Simulation summary

With r²SCAN, we obtain for orthorhombic Al5Ni2Sc [No. 71] a DOS at EF of 0.29 per eV per atom.
Calculations on orthorhombic NbTi5 [No. 38] with r²SCAN yield a DOS at EF of 1.06 per eV per atom.